DFT results

Formula, System, Functional, Remark, Shortest O-Hf bond distance [angstrom], Longest O-Hf bond distance [angstrom], Substrate–adsorbate bond distance d(O–C) [angstrom]
clean m-HfO2(001), "surface O atom (bonded to 2 Hf, and to C of the adsorbate; 0.2 Å below the adsorbate-free surface's top heavy atom) beside intact adsorbed CO2, adsorbed at an areal density of 0.95/nm²", r2SCAN+rVV10, "the surface is metastable, as it has a lower form", 2.30, 2.41, 1.30